Simulation summary

Crystal  Space group  Method  Remark  Volume [Å³ per atom]
BeZnGe2N4  Ama2, No. 40  GGA-PBEsol  doubtful: it relaxed to a cell whose proportions differ from the given one's by over 8%  10.4